Computed values

HfTaCo₆Al₄ in Pmm2 by r2SCAN meta-GGA (remark: doubtful: it includes the strain energy of another functional's geometry) → energy of formation -0.4 eV/atom
Tl12NFBr8 in P4/m, +3% shear strain between [001] and [100] by SevenNet-l3i5 (machine-learned potential) → energy relative to the unstrained cell 0.534 meV/atom, shear stress 0.164 GPa